Calculated properties

## gaseous CuCp(NCMe)⁻, doublet, rearranged, anion of: (acetonitrile)(cyclopentadienyl)copper
ωB97X-D3(BJ) results
Hirshfeld spin on Cu: 0.10